Formula, Symmetry, Case, Functional, Remark, Result
NbW3, "Cmmm, No. 65", -, r2SCAN, -, lattice constant a 3.193 Å; lattice constant b 4.523 Å; lattice constant c 9.072 Å
Au, -, "(110) film, about 13 Å thick, with Ag for the outermost Au", PBEsol, -, density of states within about 0.2 eV of the Fermi level 0.276 states/eV per atom
BaPbSr2Hf4O12, P4/mmm, -, PBEsol, doubtful: it includes the strain energy of another functional's geometry, energy of mixing from BaSrHf2O6 and PbSrHf2O6 in the P4/mmm structure -0.351 meV/atom
hcp Re, -, "neutral V_Re, 48-atom cell", PBEsol, -, density of states within about 0.4 eV of the Fermi level 0.872 states/eV per atom
CoCuSi2, "Pmn21, No. 31", "(010) slab, 10.3 Å film", PBE, doubtful: it includes the strain energy of another functional's geometry, surface energy 1.80 J/m2
ordered HfTa0.5Nb0.5C2, "C2/m, No. 12", -, r²SCAN+D3(BJ)+SOC, -, density of states within about 0.4 eV of the Fermi level 0.278 states/eV per atom
MnTiSb2, "P-3m1, No. 164", "(11-20) slab, 4.0 Å film", PBE, -, surface energy 0.72 J/m2
NbMnGe4, "C2/m, No. 12", "(100) slab, 8.4 Å film", PBE, -, work function 4.45 eV
nickeline (NiAs), -, "(11-20) slab, 3.6 Å film", LDA, doubtful: it includes the strain energy of another functional's geometry, surface energy 1.00 J/m2
MnSb, -, "(10-10)-oriented film, about 10 Å thick, with As for the outermost Sb", r2SCAN, -, net magnetic moment 1.78 μB/atom
TlInP2S7, C2, -, PBEsol, doubtful: it includes the strain energy of another functional's geometry, formation energy -0.36 eV/atom
AlBN2, "R3m, No. 160", "(11-20) slab, 8.5 Å film", PBEsol, -, surface energy 1.35 J/m2
ScTaB2, "Pmn21, No. 31", "(100) slab, 9.4 Å film", revPBE, -, work function 3.17 eV
Ba3Al2Si2, "Immm, No. 71", "Ge_Si, 10% Ge", PBEsol, -, lattice constant a 4.266 Å; lattice constant b 5.019 Å; lattice constant c 19.79 Å; mean distance from the doped site to its 2 nearest neighbours 2.564 Å; change in volume per atom 0.156 %
ordered Sn0.5Si0.5C, "P3m1, No. 156", "neutral V_Sn (site 1 of 3), 36-atom cell", PBEsol, -, mean outward shift of the defect site's first shell of neighbours -0.004 Å; largest shift of a host atom 0.142 Å
ordered Cd0.75Hg0.25Se, "R3m, No. 160", "neutral Se_Hg, 32-atom cell, from the pure elements", rev-vdW-DF2, doubtful: it includes the strain energy of another functional's geometry, formation energy 1.53 eV
delta′-LiAl3, Pm-3m, "(111) surface, 4.6 Å film", PBE, -, work function 3.81 eV
ordered WS0.25Se1.75, "Pm, No. 6", "neutral V_Se (site 5 of 7), 24-atom cell", r²SCAN+rVV10, -, mean outward shift of the defect site's first shell of neighbours -0.070 Å; largest shift of a host atom 0.081 Å
ZnO, "Imm2, No. 44", "N_O, under -4.5% of biaxial strain in the (110) plane, 25% N", PBEsol, -, lattice constant a 3.078 Å; lattice constant b 3.362 Å; lattice constant c 4.353 Å; mean distance from the doped site to its 4 nearest neighbours 1.908 Å; change in volume per atom -0.241 %
Ge3C, P3m1, "(11-20) surface, 7.2 Å film", PBEsol, -, electron affinity 4.36 eV
NbP, "I41md, No. 109", "neutral Li_i, 36-atom cell, P-rich", PBE, doubtful: it includes the strain energy of another functional's geometry, formation energy 1.23 eV
hexagonal close-packed Y, -, "neutral Y_i, 36-atom cell, from the pure elements", SCAN, doubtful: it includes the strain energy of another functional's geometry, formation energy 2.98 eV
TaWS2Se2, "P-6m2, No. 187", "Bi_Ta, 1 in 4", PBE+D3(BJ), -, density of states within about 0.4 eV of the Fermi level 0.311 states/eV per atom
TiNb, "I41/amd, No. 141", -, MACE-MPA-0 (machine-learned potential), -, formation energy 0.04 eV/atom